Calculated properties

When BH(ads) on Mo(321) (in-plane cell area 1.11 nm²) is calculated with RPBE//rev-vdW-DF2, the mean formation energy per adsorbate (0.9 per nm², against BH3(g) and H2(g)) is -1.76 eV, the mean formation energy per adsorbate (2.7 per nm², against BH3(g) and H2(g)) is -1.75 eV, the mean formation energy per adsorbate (5.4 per nm², against BH3(g) and H2(g)) is -1.72 eV, the mean formation energy per adsorbate (8.1 per nm², against BH3(g) and H2(g)) is -1.63 eV, the mean formation energy per adsorbate (10.8 per nm², against BH3(g) and H2(g)) is -1.62 eV and the mean formation energy per adsorbate (13.5 per nm², against BH3(g) and H2(g)) is -1.57 eV.
We ran RPBE//rev-vdW-DF2 on an adlayer of SiCl on Ru(0001) (1.02 nm² cell) and found that its mean formation energy per adsorbate (1.0 per nm², against SiH4(g), HCl(g) and H2(g)) is -2.10 eV, its mean formation energy per adsorbate (3.9 per nm², against SiH4(g), HCl(g) and H2(g)) is -2.10 eV, its mean formation energy per adsorbate (5.9 per nm², against SiH4(g), HCl(g) and H2(g)) is -2.05 eV, its mean formation energy per adsorbate (7.9 per nm², against SiH4(g), HCl(g) and H2(g)) is -1.96 eV, its mean formation energy per adsorbate (8.8 per nm², against SiH4(g), HCl(g) and H2(g)) is -1.79 eV and its mean formation energy per adsorbate (9.8 per nm², against SiH4(g), HCl(g) and H2(g)) is -1.62 eV.